Relaxed structures from a DFT study of N on O's site near the interface of amorphous HfO2 on amorphous InGaZn4O7

They can include metastable forms and reference structures, such as a clean host or a free molecule. Learned potentials proposed many of the starting structures, and made any amorphous part.

A periodic cell (Ga11Hf40In11O157Zn44), relaxed in r2SCAN:
263
Lattice="11 0 0 0 11 0 0 0 26.5684" pbc="T T T"
O 3.295 6.424 0.289
O 0.27 6.811 0.463
O 6.55 8.733 0.763
In 1.636 2.439 0.973
Zn 7.448 7.023 1.08
O 9.731 9.127 1.051
O 1.901 9.965 1.133
Zn 2.896 8.258 1.158
Zn 6.053 1.635 1.371
O 6.213 5.559 1.354
Zn 0.037 10.565 1.38
O 1.325 4.389 1.579
In 7.925 10.215 1.566
O 5.234 10.807 1.576
Zn 4.451 5.968 1.914
O 10.928 1.409 2.005
Zn 10.289 7.468 2.1
Zn 3.384 10.963 2.162
O 7.865 1.173 2.375
O 5.394 3.13 2.353
O 2.683 1.714 2.594
O 8.929 3.958 2.645
Zn 6.951 4.223 2.614
Zn 5.484 8.982 2.602
O 8.498 7.071 2.737
O 4.055 7.765 2.661
Ga 9.326 2.189 2.753
Zn 1.499 5.082 3.329
O 3.509 5.346 3.536
O 7.043 9.717 3.529
O 0.142 6.435 3.641
In 3.849 3.15 3.72
Zn 1.025 1.779 3.796
O 10.286 9.133 3.896
O 4.05 10.433 3.99
In 9.046 5.54 4.122
Zn 5.868 0.141 4.328
Zn 8.32 8.564 4.414
O 10.039 1.806 4.501
O 1.816 3.452 4.476
O 7.069 4.776 4.527
O 2.189 8.299 4.534
Ga 3.548 6.935 4.609
Ga 0.402 7.915 4.753
Zn 10.175 10.869 4.751
O 5.131 1.979 4.959
O 1.312 0.204 5.109
Ga 2.781 9.947 5.176
Zn 6.463 3.272 5.495
O 5.101 7.377 5.49
O 8.294 7.072 5.628
O 10.108 4.872 5.845
Zn 1.109 4.604 5.949
Zn 6.512 6.079 5.978
Zn 9.627 2.977 6.121
O 8.916 10.287 6.098
O 2.458 6.049 6.177
O 6.047 10.779 6.328
O 0.123 7.865 6.571
Zn 5.408 8.905 6.646
Zn 4.725 1.248 6.717
Ga 1.223 1.275 6.654
O 7.83 2.339 6.715
O 5.408 4.485 6.83
Ga 7.725 0.423 6.91
O 0.51 2.928 6.945
O 3.325 9.384 6.885
In 9.498 6.494 7.296
O 2.908 1.045 7.369
Zn 10.236 9.504 7.371
Zn 3.745 5.23 7.452
Zn 2.014 7.63 7.531
O 0.096 0.266 7.72
O 7.714 5.431 7.954
O 6.373 8.281 8.264
In 6.641 3.595 8.387
O 5.253 1.98 8.47
Ga 2.703 10.407 8.456
O 7.727 0.22 8.735
Zn 0.682 3.851 8.724
O 10.756 5.552 8.722
O 2.646 4.117 8.836
O 3.498 6.864 8.789
O 9.422 8.354 8.77
O 1.477 9.058 8.847
Zn 3.354 2.328 9.161
Zn 4.657 8.332 9.329
Ga 0.267 0.908 9.449
In 6.748 6.425 9.501
Zn 5.804 0.491 9.56
O 4.24 10.223 9.576
O 2.08 0.756 9.807
In 7.723 9.308 9.785
O 10.735 2.586 9.857
O 5.357 4.887 10.012
In 10.935 8.934 10.296
Zn 8.297 1.335 10.406
O 7.369 3.086 10.414
In 3.307 5.486 10.405
Ga 10.286 5.896 10.434
O 10.146 10.895 10.452
O 8.429 6.135 10.84
O 6.083 7.994 10.776
O 4.023 2.153 11.05
O 0.515 7.1 11.106
O 6.933 10.982 11.099
Zn 5.564 3.362 11.338
In 3.389 0.027 11.482
O 8.954 8.901 11.544
Zn 8.398 4.274 11.58
O 10.39 4.551 11.734
Zn 10.758 2.625 11.806
O 1.642 9.806 11.909
O 2.234 4.647 12.056
O 3.729 6.891 12.11
Zn 2.085 7.942 12.087
O 9.072 1.618 12.304
Zn 9.367 10.645 12.3
Zn 2.681 2.714 12.386
Ga 5.18 8.008 12.425
Zn 8.26 7.373 12.458
O 4.729 9.78 12.573
Zn 6.372 10.845 12.941
Zn 0.568 5.545 12.992
O 0.958 1.785 13.112
O 5.113 4.09 13.149
O 6.509 7.179 13.422
O 3.704 0.99 13.464
O 8.143 4.169 13.532
Zn 1.05 10.815 13.512
Zn 3.447 5.211 13.577
O 6.478 1.694 13.747
Ga 8.204 2.323 13.805
O 9.524 6.717 13.803
O 1.341 7.266 13.756
Zn 6.44 5.197 13.915
O 10.197 10.085 14.02
O 2.892 3.275 14.337
Zn 10.653 8.187 14.288
O 7.128 9.774 14.419
Hf 4.761 2.364 14.633
O 10.955 4.337 14.633
Zn 4.048 10.39 14.622
O 4.448 8.4 14.803
Hf 1.067 2.746 15.013
O 2.071 10.063 15.006
O 9.219 1.578 15.147
Hf 9.239 5.311 15.219
O 3.062 5.933 15.41
Hf 2.537 7.883 15.357
O 7.23 6.003 15.548
Hf 6.494 7.967 15.511
Hf 8.734 10.373 15.509
O 4.765 0.843 16.025
O 5.09 3.911 15.996
O 0.521 8.203 16.104
O 8.477 8.41 16.128
O 8.139 3.854 16.17
O 0.621 1.273 16.306
O 1.984 3.403 16.717
O 7.613 0.52 16.762
O 9.683 6.061 17.007
O 5.384 6.671 16.995
Hf 1.224 10.309 16.967
Hf 8.833 2.233 17.13
Hf 3.42 4.8 17.068
O 2.889 8.838 17.127
O 5.875 9.199 17.055
O 10.026 10.164 17.163
Hf 6.612 4.849 17.303
Hf 10.122 7.971 17.575
Hf 5.778 0.15 17.651
O 10.328 3.599 17.877
Hf 4.448 8.031 18.162
O 2.011 0.538 18.31
Hf 1.022 2.273 18.292
O 7.297 2.913 18.284
O 2.959 6.356 18.344
O 4.945 4.442 18.436
O 10.007 1.321 18.63
O 0.664 9.069 18.597
O 7.649 5.872 18.812
O 2.362 3.86 19.021
O 8.737 8.596 19.044
O 4.549 10.009 18.953
Hf 9.574 5.095 19.081
O 0.07 6.588 19.063
O 7.201 0.239 19.209
O 5.058 1.629 19.172
Hf 9.114 10.637 19.314
O 5.495 7.508 19.873
Hf 4.194 3.397 19.955
Hf 1.719 5.693 19.959
Hf 7.136 2.123 20.252
O 0.953 2.009 20.411
O 8.63 3.607 20.407
Hf 7.585 7.524 20.391
O 10.977 4.492 20.524
Hf 1.173 9.177 20.469
Hf 4.414 0.128 20.568
O 10.495 10.306 20.717
O 2.549 7.601 20.759
O 8.75 1.075 20.991
O 5.929 3.751 21.027
O 9.11 6.391 20.975
O 3.367 4.905 21.079
O 2.467 10.525 21.074
Hf 10.176 2.519 21.164
O 3.541 1.932 21.256
O 6.037 0.85 21.562
O 8.003 9.341 21.623
Hf 4.537 7.546 21.716
O 4.988 9.506 21.744
Hf 1.907 1.198 22.135
O 1.236 5.769 22.183
O 6.602 7.072 22.205
O 0.307 8.696 22.278
Hf 10.072 5.461 22.492
O 10.895 1.12 22.664
Hf 9.642 10.207 22.677
O 10.2 3.538 22.945
Hf 6.301 4.477 22.883
Hf 6.485 10.413 22.901
Hf 2.934 4.588 23.019
O 4.544 5.961 23.05
O 7.203 2.871 23.323
Hf 1.435 7.484 23.337
O 1.957 2.858 23.42
O 3.365 8.109 23.384
O 8.196 5.484 23.454
O 8.18 0.227 23.595
O 4.576 3.528 23.658
O 2.748 0.369 23.813
O 10.703 6.578 24.113
O 9.05 8.653 24.099
Hf 7.492 7.295 24.232
O 5.59 0.506 24.386
O 6.106 8.83 24.402
O 0.042 10.683 24.446
Hf 10.982 2.256 24.537
O 2.454 5.875 24.541
Hf 3.822 2.077 25
Hf 4.171 7.077 25.014
Hf 7.455 1.843 25.05
O 5.966 6.127 25.134
O 1.286 8.438 25.097
O 9.401 1.779 25.397
Hf 2.017 10.398 25.492
O 0.053 4.109 25.556
Zn 9.224 4.841 25.684
Hf 10.295 8.119 25.696
O 10.705 10.213 25.785
O 1.294 1.344 25.859
O 7.799 3.688 25.98
O 8.611 6.798 25.97
O 3.82 8.884 25.968
O 5.537 2.521 26.06
O 2.852 3.521 26.071
Hf 5.444 10.221 26.078
O 3.704 0.441 26.226
O 7.201 0.27 26.432
Zn 6.072 4.42 26.358
Hf 1.51 5.3 26.395

A periodic cell (Ga22Hf80In22NO313Zn88, charge +5), relaxed in HSE06:
526
Lattice="11 11 0 -11 11 0 0 0 26.5684" pbc="T T T"
O 4.358 8.621 0.159
O 3.169 17.496 0.36
O 0.098 18.035 0.423
O 3.005 6.433 0.619
O 0.096 7.106 0.581
O -4.426 8.829 0.866
O 6.762 8.923 0.92
O -1.311 9.453 0.913
In 1.496 13.496 0.892
O -1.169 20.384 0.937
In 1.585 2.502 1.016
Zn 0.114 10.79 1.107
Zn -3.581 18.101 1.105
Zn -3.586 7.07 1.195
O -8.992 10.008 1.222
Zn -8.047 8.298 1.3
O -4.781 16.58 1.314
Zn 0.161 21.769 1.28
O -4.755 5.546 1.413
O 1.853 9.952 1.378
Zn 6.048 12.709 1.372
Zn -5.015 12.789 1.445
O 1.276 4.468 1.45
Zn 2.828 8.323 1.461
O 1.485 15.497 1.457
In -3.104 10.388 1.599
In 8.032 10.388 1.608
O -5.676 10.914 1.625
O 5.154 10.963 1.553
Zn 4.452 16.98 1.898
Zn 4.455 6.01 1.981
O -0.116 12.586 2.033
O -0.062 1.539 2.124
Zn -0.759 18.722 2.114
Zn -0.757 7.858 2.234
Zn 3.305 11.018 2.178
Zn -7.529 11.071 2.223
O -3.165 12.343 2.311
O 7.91 12.319 2.314
O 5.396 14.178 2.396
Zn 5.532 9.1 2.533
O 2.638 12.827 2.486
O -5.633 14.248 2.526
O -8.305 12.8 2.596
Zn -4.066 4.274 2.74
O -6.843 7.78 2.736
Zn -5.462 9.064 2.661
O -2.106 15.066 2.674
Zn -4.088 15.35 2.7
Ga -1.661 2.303 2.841
O -2.081 4.051 2.757
O -2.506 7.226 2.82
Ga -1.703 13.303 2.792
O -2.505 18.184 2.763
O 4.201 7.784 2.871
Zn 1.493 5.157 3.215
Zn 1.506 16.144 3.243
O 3.478 5.398 3.609
O -3.917 9.856 3.59
O 7.061 9.883 3.573
O 3.512 16.386 3.551
O 0.146 17.494 3.607
O 0.138 6.471 3.681
In 3.801 14.177 3.675
Zn 1.019 1.826 3.849
Zn 1.005 12.836 3.756
In -7.21 14.227 3.799
O -0.688 9.136 3.945
O -0.711 20.173 3.909
O -6.96 10.469 4.034
O 3.992 10.552 4.022
In -1.951 16.647 4.127
In -1.947 5.659 4.161
O 1.758 3.533 4.443
Zn 8.269 8.643 4.437
Zn -5.168 11.204 4.392
Zn 5.802 11.187 4.385
O 1.78 14.519 4.416
Zn -2.7 8.662 4.524
O -1.014 12.84 4.514
O -1.003 1.837 4.575
O -3.909 4.833 4.627
Ga 3.623 7.014 4.629
O 2.206 8.327 4.601
O -3.904 15.838 4.616
Ga 3.577 17.965 4.624
O 2.195 19.32 4.551
Ga 0.432 7.904 4.812
Zn -0.806 10.906 4.762
Zn 10.15 10.903 4.79
Ga 0.402 18.936 4.756
O -5.935 13.037 5.027
O 5.066 13.073 4.995
O -9.69 11.254 5.147
O 1.298 11.282 5.108
Ga -8.24 9.973 5.199
Ga 2.755 10.002 5.196
Zn -4.577 14.321 5.525
O -5.914 7.401 5.573
Zn 6.409 14.336 5.556
O -2.69 18.142 5.648
O -2.708 7.132 5.704
O 5.081 7.368 5.686
O -0.917 15.925 5.836
Zn 1.068 4.661 5.94
O -0.929 4.925 5.89
Zn 1.084 15.642 5.913
Zn -4.483 6.128 6.059
O -2.088 10.342 6.106
O 8.899 10.353 6.149
Zn -1.402 14.028 6.116
Zn -4.467 17.109 6.082
Zn -1.405 3.034 6.162
O 2.443 17.064 6.199
O 2.415 6.067 6.263
O -4.967 10.822 6.37
O 6.026 10.841 6.373
O 0.101 7.877 6.606
O 0.103 18.89 6.564
Ga 1.196 1.302 6.709
Zn -5.612 8.944 6.713
Zn 5.381 8.965 6.741
Ga 1.21 12.316 6.67
Zn 4.693 12.301 6.745
O -3.197 13.374 6.736
Zn -6.307 12.282 6.773
O 7.795 13.385 6.773
O -7.694 9.424 6.9
O 3.315 9.47 6.903
Ga -3.285 11.463 6.938
O 0.499 13.969 6.918
O -5.644 15.461 6.884
O 5.391 15.519 6.904
O 0.505 2.964 6.958
Ga 7.699 11.47 6.974
In -1.529 17.532 7.309
In -1.519 6.516 7.361
Zn -0.78 9.521 7.389
O -8.124 12.062 7.415
O 2.882 12.099 7.401
Zn -0.787 20.523 7.398
Zn 3.715 5.263 7.507
Zn 3.717 16.258 7.492
Zn 1.994 18.642 7.544
Zn 2.006 7.631 7.576
O 0.109 11.273 7.71
O 0.077 0.288 7.756
O -3.322 5.461 8.028
O -3.376 16.498 7.954
O -4.642 8.291 8.318
O 6.348 8.326 8.353
In -4.437 14.637 8.438
Ga -8.329 10.411 8.483
Ga 2.677 10.435 8.484
O -5.766 12.992 8.515
O 5.256 13.006 8.494
In 6.599 14.633 8.452
O -3.296 11.219 8.745
Zn 0.64 14.852 8.73
O -0.315 16.546 8.71
Zn 0.656 3.857 8.765
O -0.318 5.529 8.79
O -1.598 8.349 8.758
O 1.46 9.072 8.847
O 7.698 11.234 8.785
O 3.469 17.866 8.83
O -1.61 19.361 8.775
O 1.428 20.071 8.832
O 2.626 4.119 8.908
O 3.494 6.865 8.866
O 2.613 15.125 8.874
Zn -7.681 13.32 9.232
Zn 3.334 13.332 9.195
Zn -6.35 8.312 9.394
Zn 4.625 8.345 9.441
Ga 0.251 0.887 9.498
Ga 0.247 11.885 9.453
In -4.226 6.416 9.609
O -6.792 10.203 9.583
O 4.199 10.237 9.616
Zn -5.238 11.48 9.578
Zn 5.747 11.52 9.625
In -4.283 17.447 9.562
In -3.286 9.308 9.782
In 7.696 9.325 9.824
O -8.941 11.723 9.842
O 2.052 11.756 9.826
O -0.32 13.555 9.804
O -0.242 2.566 9.904
O -5.654 15.882 10.037
O 5.35 15.887 10.026
In -0.063 8.903 10.304
In -0.088 19.923 10.304
O -0.879 10.834 10.391
Zn -2.761 12.324 10.433
O -3.669 14.082 10.393
O 7.367 14.106 10.444
In 3.302 16.484 10.429
Ga -0.75 16.902 10.431
In 3.291 5.475 10.462
Ga -0.728 5.878 10.52
O 10.13 10.862 10.476
Zn 8.246 12.334 10.487
O -4.933 7.955 10.81
O 6.058 7.971 10.835
O -2.601 17.104 10.832
O -2.577 6.092 10.93
O 4.062 13.097 11.04
O 0.508 7.099 11.108
O -4.108 10.946 11.085
O 6.896 10.972 11.129
O -6.982 13.074 11.083
O 0.483 18.101 11.076
Zn -5.467 14.312 11.361
Zn 5.561 14.352 11.37
O -2.093 8.841 11.485
In -7.637 10.959 11.509
In 3.316 10.984 11.541
O -2.081 19.863 11.533
Zn -2.606 15.242 11.584
Zn -2.593 4.249 11.69
O -0.622 15.533 11.675
O -0.593 4.52 11.792
Zn -0.272 13.608 11.764
Zn -0.242 2.584 11.856
O -9.386 9.764 11.911
O 1.595 9.79 11.943
O 2.256 15.632 12.047
O 2.264 4.549 12.088
O 3.686 6.879 12.082
O 3.701 17.879 12.076
Zn 2.041 18.9 12.133
Zn 2.033 7.939 12.2
Zn -1.621 10.597 12.226
Zn 9.347 10.596 12.324
O -1.954 12.581 12.296
Zn 2.717 13.704 12.35
O 9.067 12.586 12.359
Ga -5.836 7.943 12.47
Ga 5.141 7.952 12.506
Zn -8.297 13.62 12.493
Zn -2.753 18.335 12.488
Zn -2.741 7.392 12.566
O -6.318 9.7 12.561
O 4.697 9.728 12.59
Zn -4.689 10.772 12.932
O 1.026 12.801 12.92
Zn 6.332 10.826 12.98
Zn 0.499 16.49 13.025
Zn 0.571 5.422 13.114
O 0.944 1.719 13.159
O -5.932 14.98 13.169
O 5.131 15.045 13.163
O 6.496 7.077 13.414
O -4.536 7.079 13.455
O -7.297 11.901 13.471
O 3.746 11.941 13.461
O -2.916 15.068 13.501
O -2.83 4.13 13.629
Zn 3.438 5.11 13.589
Zn -9.962 10.732 13.551
Zn 3.446 16.151 13.595
Zn 1.001 10.837 13.665
O 1.359 7.112 13.817
O -4.525 12.594 13.784
O 6.549 12.66 13.831
O -1.477 17.602 13.786
O 1.321 18.202 13.786
O -1.506 6.71 13.926
O -0.85 9.968 13.877
Ga -2.797 13.242 13.858
Ga 8.279 13.292 13.919
Zn -4.606 16.095 13.942
Zn -4.545 5.121 14.003
O -0.829 21.025 14.028
O -3.904 9.615 14.315
O 2.929 14.237 14.345
Zn -0.402 19.095 14.328
Zn -0.267 8.142 14.35
O 7.154 9.7 14.368
O 2.847 3.128 14.477
O -0.105 15.215 14.531
Zn 4.028 10.269 14.603
Hf 4.783 13.292 14.648
O -0.078 4.283 14.721
Zn -7.026 10.319 14.696
Hf -6.24 13.249 14.688
O -6.611 8.331 14.827
O 4.474 8.251 14.801
O 2.134 9.711 14.896
Hf 1.111 13.67 14.907
O -8.979 9.941 15.037
Hf 0.983 2.629 15.093
O -1.762 12.501 15.187
Hf -1.813 16.138 15.186
O -1.602 1.648 15.251
Hf -1.756 5.314 15.357
O 3.142 5.78 15.38
Hf -2.314 10.376 15.359
O 3.027 16.841 15.423
Hf 2.501 18.789 15.41
Hf 2.542 7.72 15.465
Hf 6.487 7.882 15.497
Hf 8.718 10.31 15.512
O -3.781 16.895 15.532
O -3.79 5.968 15.631
Hf -4.569 7.916 15.551
O 0.93 11.852 15.569
O 4.725 11.771 16.02
O -5.887 14.786 16.02
O 5.052 14.849 16.021
O -6.321 11.752 16.101
O 0.489 19.126 16.131
O -2.505 19.335 16.06
O 0.595 7.971 16.209
O -2.638 8.409 16.177
O -2.91 14.685 16.181
O -2.85 3.872 16.298
O 0.849 1.127 16.455
O -3.564 11.491 16.545
O -0.814 10.018 16.602
O 7.546 11.571 16.598
O 1.782 14.303 16.726
O 1.811 3.38 16.798
Hf 1.256 10.279 16.837
O -1.351 16.905 16.931
Hf 3.398 4.615 17.011
O 5.483 6.687 17.015
O 5.888 9.204 16.986
Hf -9.857 10.141 17.034
O -5.656 6.64 17.069
O -5.207 9.151 17.095
O 9.992 10.086 17.142
Hf 3.303 15.656 17.064
O -1.265 6.087 17.174
O -8.164 8.79 17.194
O 2.873 8.811 17.218
Hf 8.715 13.196 17.245
Hf -2.355 13.05 17.29
Hf -4.35 15.826 17.338
Hf -4.48 4.814 17.384
Hf -1.013 8.113 17.466
Hf -0.952 18.795 17.528
Hf 5.784 11.16 17.619
Hf -5.207 11.105 17.685
O 1.952 11.686 18.035
O -0.665 3.587 18.088
Hf 4.506 8.031 18.146
O -0.809 14.438 18.069
O 2.943 6.242 18.165
Hf -6.605 7.989 18.232
O -0.853 11.998 18.28
O 2.897 17.282 18.278
Hf 0.922 2.192 18.369
Hf 0.897 13.277 18.434
O 7.205 13.95 18.361
O -6.05 15.441 18.401
O -1.003 1.25 18.517
O -3.612 14.099 18.487
O 4.793 15.324 18.454
O 0.487 19.866 18.64
O 0.234 9.44 18.661
O -9.312 11.17 18.729
O -3.378 5.882 18.833
O -3.293 16.92 18.832
O 4.733 9.947 18.948
O -2.332 19.598 18.89
O -2.319 8.704 19.006
O -3.449 11.48 18.985
O 0.017 17.382 18.969
O 2.411 3.743 19.072
O -6.407 9.979 19.061
O 7.38 11.405 19.076
O 2.243 14.84 19.069
Hf -1.464 5.152 19.158
O -5.881 12.579 19.184
O 5.004 12.56 19.176
Hf -1.495 15.974 19.195
Hf 9.176 10.565 19.298
O 0.282 6.893 19.365
Hf -1.639 10.646 19.585
O 5.617 7.479 19.823
Hf 1.912 5.681 19.868
O -5.49 7.47 19.927
Hf 1.712 16.8 19.915
Hf 4.04 14.258 19.98
Hf -6.675 14.401 19.965
Hf -3.412 7.622 20.333
Hf 1.04 8.749 20.331
Hf 7.144 13.074 20.316
Hf -3.344 18.622 20.296
Hf 1.3 20.522 20.284
O -2.363 3.629 20.412
Hf -3.723 13.091 20.443
O 0.799 2.154 20.512
O 2.776 7.58 20.501
Hf 4.323 11.041 20.522
O 0.717 12.905 20.46
O 2.657 18.801 20.526
O 2.383 10.292 20.569
Hf -6.522 11.167 20.64
O -0.35 21.593 20.643
O -0.008 4.695 20.664
O -2.32 14.71 20.69
O -0.029 15.563 20.75
O -1.991 6.399 20.947
O -1.949 12.179 20.899
O 5.82 14.644 20.946
O -1.838 17.552 20.94
O 3.462 4.98 21.029
O -5.014 14.61 21.05
O -0.144 10.311 21.084
O 3.306 15.913 21.077
O 8.232 9.629 21.239
O 8.857 12.2 21.173
O 3.294 12.693 21.209
O -8.431 10.683 21.305
O -7.325 12.982 21.321
Hf -0.879 2.776 21.449
O -2.718 9.479 21.404
O -4.72 11.522 21.437
O 6.063 11.65 21.451
Hf 4.662 7.51 21.62
Hf -0.781 13.705 21.564
Hf -6.54 7.645 21.699
O 4.672 9.539 21.902
O -6.163 9.572 21.888
Hf 1.6 11.65 21.863
Hf -9.082 12.413 22.042
O -0.02 8.014 22.1
O 1.233 17.147 22.134
O -4.38 7.767 22.239
O 6.677 7.967 22.204
O 0.385 20.028 22.228
Hf -0.569 5.899 22.292
O 1.471 5.968 22.31
O 5.284 5.778 22.537
Hf 9.625 10.433 22.482
Hf -0.907 16.683 22.47
Hf -4.331 9.978 22.725
Hf 6.483 10.152 22.76
O -3.488 13.433 22.773
Hf 6.113 15.334 22.781
O -0.016 1.337 22.937
Hf -1.116 9.924 22.899
O 1.457 14.281 22.936
O -0.171 12.092 22.965
Hf -4.406 15.216 22.959
Hf 2.755 15.701 22.977
O 4.664 17.065 23.013
O 1.99 3.241 23.138
O -0.851 4.016 23.101
Hf 3.297 4.933 23.055
O 1.701 9.76 23.075
O 7.135 13.766 23.142
O -2.93 16.702 23.231
O 3.526 7.314 23.34
O -0.953 14.855 23.264
O -3.247 5.446 23.397
O -7.719 8.157 23.439
Hf 1.332 18.781 23.377
Hf 1.531 7.748 23.496
O 8.055 11.209 23.535
O 4.361 14.511 23.537
O -2.721 10.917 23.62
O -6.264 14.583 23.734
O 2.297 12.051 23.848
O -2.11 19.651 23.849
O -2.127 8.322 23.895
O -8.55 11.772 24.03
Hf 7.268 7.32 24.201
O -0.284 17.748 24.189
Hf -3.743 7.159 24.29
O -5.313 11.519 24.292
O 5.576 11.56 24.258
O -0.001 6.679 24.508
O -4.988 8.812 24.535
O 6.005 8.955 24.52
Hf 0.485 13.383 24.543
Hf 0.801 2.469 24.629
O 2.37 16.966 24.595
Hf -3.321 12.563 24.672
Zn -1.83 4.354 24.787
O 2.571 5.648 24.844
O -0.161 9.674 24.774
Hf 3.975 12.923 24.828
Hf 7.284 12.711 24.854
Hf -6.804 13.002 24.92
O 10.02 10.517 24.984
O -3.633 14.77 24.971
Hf -6.921 7.114 25.072
Hf 1.861 10.427 25.091
O 1.027 19.897 25.082
O 5.723 6.244 25.2
O -1.482 13.039 25.169
Zn -1.778 15.082 25.155
O -1.406 1.558 25.264
O 2.169 8.398 25.312
O -5.245 6.106 25.358
Hf 3.959 7.181 25.465
O 0.038 4.019 25.632
Hf -0.998 19.255 25.573
O 2.522 2.925 25.743
O -3.175 3.503 25.732
Hf -1.025 8.107 25.732
Hf -8.727 10.431 25.652
O 2.438 14.012 25.656
O 0.062 15.118 25.723
N 9.718 11.408 25.775
O 3.623 11.123 25.854
O -2.611 18.109 25.922
O -2.645 6.952 26.015
O 5.495 13.533 26.036
O -7.189 8.915 26.052
Hf -5.405 10.21 26.082
Hf 5.489 10.188 26.138
O 0.821 11.91 26.087
O -7.095 11.43 26.204
O -10.02 11.921 26.218
Zn -4.93 15.519 26.24
O -3.683 11.289 26.309
O -5.536 13.636 26.291
Hf 1.175 5.608 26.362
O 7.209 11.335 26.395
Zn 6.264 15.432 26.376
Hf 1.27 16.587 26.389
